Simulation summary

Compound & Symmetry & Theory & Remark & Enthalpy of formation [eV/atom] & experimental value \\
\hline
Rh₂Cl₂IBr₃ & No. 1 & DFT-LDA & doubtful: it includes the strain energy of another functional's geometry & -0.77 & - \\
MgAuZn & No. 6 & r2SCAN meta-GGA & - & -0.33 & - \\
Cu₃TiS₂Te₂ & No. 35 & HSE06 hybrid DFT & doubtful: it includes the strain energy of another functional's geometry & -0.60 & - \\
Mg4Ta2O9 & P63/m & r²SCAN+D3(BJ)-ATM & - & -3.05 & - \\
B2 TiRh & - & GGA-PBEsol & - & -0.72 & TiRh (phase not stated): formation enthalpy = -143 kJ/mol (calorimetry at 1400 K, high-temperature mixing calorimetry) \\
Ti₃N₂O₃ & No. 63 & HSE06 hybrid DFT & - & -2.51 & - \\
Sc₄BSe₃ & No. 65 & GGA-PBEsol & - & -1.42 & - \\
YNi₃Al₂ & No. 65 & GGA-PBEsol & - & -0.59 & - \\